compound	space group	method	remark	bulk modulus B [GPa]
MoRuAl₄	Cmmm, orthorhombic	DFT (PBEsol)	-	158
MgCoNi₂N	P4/mmm, tetragonal	SevenNet-0 (machine-learned potential)	-	125
CoPt₄	R3̄m, rhombohedral	r2SCAN meta-GGA	-	252
PdAu₃Al	C2/m, monoclinic	EAM (force field)	-	145
ordered In₀.₅GaAl₀.₅Se₃	C2/c, monoclinic	DFT (PBEsol)	-	57
BaSr3Pd	I4mm	PET-OMAD-S (machine-learned potential)	-	14
ScSbS₃	P2₁/m, monoclinic	HSE06+D3(BJ)	-	44
Y2HfN3	I4/mmm	DFT (PBEsol)	-	200
Nb₂MoVS₈	Pmm2, orthorhombic	rVV10	-	52
Cr5Ge3C	P63/mcm	DFT (PBEsol)	-	202
Ca₃PClIBr	Pmmm, orthorhombic	WC	-	39
HfTaSi	Ima2, orthorhombic	DFT (PBEsol)	-	185
Li₂AgI₃	Cmc2₁, orthorhombic	MACE-MPA-0+D3(BJ) (machine-learned potential)	-	21
Fr₂CoF₆	Fm3̄m, cubic	DFT (PBEsol)	doubtful	18
NbW2Rh3Al6	Cmmm	DFT (PBEsol)	-	190
ordered Sr₀.₅Ca₀.₅Mg₄Ge₃	I4/mmm, tetragonal	DFT (PBEsol)	-	52